DFT results

LAK on r²SCAN geometries gives a Ga atom (bonded to 4 O; 2.85 Å from the defect) at an O vacancy holding one H (charge -1; as H on metal; the missing O was bonded to 1 In and 2 Ga; nearest metals Zn at 1.7 Å, In at 1.8 Å, In at 2.3 Å, In at 2.4 Å and Ga at 3.5 Å) in amorphous multicomponent oxide with In, Ga and Zn cations in a mole ratio of 4:1:1 (remark: such values missed their lab check; a learned potential made the glass; metals trap two of the electrons, and in HSE06 such forms are almost never as stable as charge +1) a quadrupole coupling C_Q of ⁷¹Ga of 18.8 MHz. r²SCAN gives a Ga atom (bonded to 4 O; 3.56 Å from the defect) at interstitial H (charge -1; as H on metal; nearest metals In at 1.8 Å, In at 2.0 Å, Ga at 2.8 Å, In at 3.1 Å and Zn at 3.2 Å) in amorphous multicomponent oxide with In, Ga and Zn cations in a mole ratio of 2:2:1 (remark: such values missed their lab check; a learned potential made the glass; usually not the lowest form at this charge) a quadrupole coupling C_Q of ⁷¹Ga of 28.7 MHz and a field-gradient asymmetry η of 0.65. r²SCAN predicts that a Ga atom (bonded to 4 O at 1.83 to 1.90 Å) (the 3rd highest in coupling of 3 such) in amorphous gallium-zinc oxide (2:1 Ga:Zn) (defect-free, quenched sample 1) (remark: such values missed their lab check; a learned potential made the glass) has a quadrupole coupling C_Q of ⁷¹Ga of -20.0 MHz and a field-gradient asymmetry η of 0.48. r²SCAN with semicore states predicts that a Ga atom (bonded to 4 O at 1.80 to 1.90 Å) in a-InGaZnO$_{4}$ obtained at a quenching rate of 3 K ps⁻¹ (defect-free, quenched sample 3) (remark: such values missed their lab check; a learned potential made the glass) has a quadrupole coupling C_Q of ⁷¹Ga of -23.0 MHz. r²SCAN with semicore states predicts that a Ga atom (bonded to 4 O at 1.81 to 1.89 Å) (the lower in coupling of 2 such) in amorphous indium-gallium oxide (1:5 In:Ga) (defect-free, quenched sample 2) (remark: such values missed their lab check; a learned potential made the glass) has a quadrupole coupling C_Q of ⁷¹Ga of -16.9 MHz. LAK on r²SCAN geometries gives a Ga atom (bonded to 4 O; 3.88 Å from the defect) at an O vacancy (charge +2; the missing O was bonded to 2 Ga and 1 Zn; nearest metals Zn at 2.7 Å, Ga at 2.7 Å, Ga at 3.1 Å, Zn at 3.7 Å and Ga at 3.8 Å) in amorphous gallium-zinc oxide (1:1 Ga:Zn) (remark: such values missed their lab check; a learned potential made the glass; the sign means little, as η is near 1) a quadrupole coupling C_Q of ⁷¹Ga of -21.6 MHz. LAK on r²SCAN geometries predicts that a Ga atom (neighbours O at 1.87, 1.90, 1.91 and 2.18 Å; H at 1.63 Å; nearest metal Zn at 2.98 Å; 1.63 Å from the defect) at an O vacancy holding one H (charge -1; as H on metal; the missing O was bonded to 3 In and 1 Ga; nearest metals Ga at 1.7 Å, In at 2.4 Å, In at 2.6 Å, In at 2.9 Å and In at 3.4 Å) in amorphous multicomponent oxide with In, Ga and Zn cations in a mole ratio of 3:1:1 (remark: such values missed their lab check; a learned potential made the glass; it may ionize in a larger cell; metals trap two of the electrons, and in HSE06 such forms are almost never as stable as charge +1; includes a lasting rearrangement of the glass) has a quadrupole coupling C_Q of ⁷¹Ga of -12.9 MHz and a field-gradient asymmetry η of 0.08. LAK on r²SCAN geometries gives a Ga atom (bonded to 5 O; 3.92 Å from the defect) at an O vacancy (charge 0; the missing O was bonded to 4 Ga; nearest metals Ga at 1.5 Å, Ga at 1.8 Å, Ga at 2.3 Å, Ga at 2.3 Å and Ga at 3.4 Å) in Ga$_{2}$O$_{3}$ in the amorphous phase (remark: such values missed their lab check; a learned potential made the glass) a quadrupole coupling C_Q of ⁷¹Ga of 17.2 MHz.